SrNiH₃ in Pm-3m, cubic by r²SCAN → energy of formation -0.46 eV per atom
Sr₃LaBi₃ in C2, monoclinic by r2SCAN+rVV10 → energy of formation -1.20 eV per atom
La₆Al₁₄Sn₁₈Ge₂Sb₁₉ in P-3m1, trigonal by GGA-PBEsol → energy of formation -0.27 eV per atom
ScAsO₄ in Cmmm, orthorhombic by r²SCAN → energy of formation -2.32 eV per atom
MgTiIrO6 in P42nm by r2SCAN+U → energy of formation -2.12 eV per atom
NiHf₃Se₆ in P6₃cm, hexagonal by r2SCAN+rVV10 → energy of formation -1.35 eV per atom
CdMnIn₄O₈ in F-43m, cubic by r2SCAN+U → energy of formation -1.86 eV per atom
LaBiTe in P4/nmm by r2SCAN+rVV10 → energy of formation -1.43 eV per atom
AuAlSnTe₄ in I-4, tetragonal by HSE06+D3 → energy of formation -0.25 eV per atom
Y₂NiBe₂Si in Pmm2, orthorhombic by r²SCAN → energy of formation -0.42 eV per atom
Na2BaGaAlO2N2 in P2/m by DFT-LDA → energy of formation -1.63 eV per atom
MgNb₄O₁₀ in P1, triclinic by r²SCAN → energy of formation -2.85 eV per atom
AgSi₂P₃ in Cc, monoclinic by r2SCAN+rVV10 → energy of formation -0.14 eV per atom
TlCu₂SbSe₄ in P3₁21, trigonal by r2SCAN+rVV10 → energy of formation -0.21 eV per atom
Li₂YAg₂Te₄ in P-3m1, trigonal by r2SCAN+D4 → energy of formation -0.87 eV per atom
ZnAuSCl in Pmc21 by HSEsol → energy of formation -0.73 eV per atom
Fe2NiH in Immm by r²SCAN → energy of formation 0.02 eV per atom
Zn₂In₂RhVO₉ in Cmcm, orthorhombic by r²SCAN → energy of formation -1.80 eV per atom
ordered Sr₂.₅Ca₀.₅As₂ in Fdd2, orthorhombic by r2SCAN+rVV10 → energy of formation -1.34 eV per atom
MgCu₃H in Pm-3m, cubic by r²SCAN → energy of formation 0.08 eV per atom
PrPd2In in Fm-3m by r2SCAN+rVV10 → energy of formation -0.75 eV per atom
Sr₂Ga₂O₅ in Ima2, orthorhombic by r²SCAN → energy of formation -2.57 eV per atom
YZr₂Pt₂AuSb₄ in Cc, monoclinic by r²SCAN → energy of formation -0.88 eV per atom
LiPdH₂ in I4₁/amd, tetragonal by r²SCAN → energy of formation -0.39 eV per atom